DFT results

1. CH3NCH2 on the Si-terminated (10-12) surface of NbSi2 precovered with 5.9 N/nm², periodic surface cell of 1.53 square nanometres: r2SCAN+rVV10//rev-vdW-DF2 (remark: the same calculation in rev-vdW-DF2 missed its lab check on clean surfaces; the surface itself rearranges; the layer rearranges into a lower form than its reference) adsorption energy E_ads (negative = bound) -2.44 eV, shift in adsorption energy vs. the clean surface (positive if weaker) -0.47 eV
2. MgCp2 adsorbed on Si0.5Ge0.5(100), with OH on each dimer's Si and H on its Ge, on alternate sides of the row, adsorbed as the whole molecule, 0.82 per square nanometre: HSE06-D3//r2SCAN+rVV10 (remark: not checked against measurements; one random arrangement of the alloy) adsorption energy (negative if bound) -0.92 eV
3. AlH3(N(CH3)3) adsorbed on Al/Co-terminated CoAl(110) precovered with 6.6 Cl per nm², 0.91 nm² cell: RPBE//rev-vdW-DF2 (remark: the same calculation in rev-vdW-DF2 missed its lab check on clean surfaces; the layer rearranges into a higher form than its reference, and a lower one may exist) adsorption energy E_ads (negative = bound) -1.54 eV
4. ZnEt2 adsorbed on fluorinated α-Al2O3(0001), with 5.1 terminal F and 5.1 bridging F per nm², adsorbed as the whole molecule, 0.73 per square nanometre: r2SCAN+rVV10 (remark: not checked against measurements; at best metastable, as a reacted form is lower in r2SCAN+rVV10; a bond of the surface opens) adsorption energy (negative if bound) -0.82 eV
5. N2H4 on the hfac-covered Ir(111) surface (1.9 hfac nm⁻²), 1.61 nm² cell, hfac: hexafluoroacetylacetonate: RPBE//rev-vdW-DF2 (remark: the same calculation in rev-vdW-DF2 missed its lab check on clean surfaces) adsorption energy E_ads (negative = bound) -0.82 eV
6. WBr5 adsorbed on the silicon-terminated (112) face of tetragonal WSi2 already carrying 14.5 silicon adatoms per square nanometer, simulation cell of 1.24 nm² in the surface plane: optB88-vdW//rev-vdW-DF2 (remark: the same calculation in rev-vdW-DF2 missed its lab check on clean surfaces; it may split as it lands; the search may have missed a lower arrangement of the layer) adsorption energy E_ads (negative = bound) -3.31 eV, shift in adsorption energy vs. the clean surface (positive if weaker) 0.07 eV
7. CO on the fluorinated (0001) surface of wurtzite ZnO, bridging F density 5.6 nm⁻², adsorbed as the whole molecule, 0.92 per square nanometre: HSE06-D3//r2SCAN+rVV10 (remark: not checked against measurements; the slab has an unscreened polarization field) adsorption energy (negative if bound) -0.43 eV
8. Al(CH3)2Cl* on Al-terminated Ni2Al3(10-11): r2SCAN+rVV10//rev-vdW-DF2 (remark: the same calculation in rev-vdW-DF2 missed its lab check) adsorption energy E_ads (negative = bound) -1.84 eV, E_f (vs. Al(s), CH4(g), HCl(g), H2(g)) -1.61 eV
9. atomic N adsorbed on hydroxylated monoclinic ZrO2(001), with 7.5 bridging OH per nm², surface coverage 0.93 /nm²: r2SCAN+rVV10 (remark: not checked against measurements; a bond of the surface opens) adsorption energy (negative if bound) -1.64 eV, ΔE_ads relative to ½ N2(g) 3.16 eV
10. adsorbed SiH3N(CH3)2 on NiSi(111) (mixed Ni/Si termination, PF3 precoverage 2.6 nm⁻²), periodic surface cell of 1.16 square nanometres: optB88-vdW//rev-vdW-DF2 (remark: the same calculation in rev-vdW-DF2 missed its lab check on clean surfaces; the layer rearranges into a higher form than its reference, and a lower one may exist; an adsorbed state may be short-lived) adsorption energy E_ads (negative = bound) -1.19 eV
11. octafluorocyclobutane adsorbed on GaN(0001), with NH2 on three in four of the top Ga atoms and NH3 on the rest, adsorbed as the whole molecule, 0.95 per square nanometre: RPBE-D3//r2SCAN+rVV10 (remark: not checked against measurements; the slab has an unscreened polarization field) adsorption energy (negative if bound) -0.22 eV
12. MoO2Cl2 adsorbed on bare GaSb(110), coverage 0.63 per nm², intact: rev-vdW-DF2//r2SCAN+rVV10 (remark: the same calculation in r2SCAN+rVV10 missed its lab check) adsorption energy (negative if bound) -1.13 eV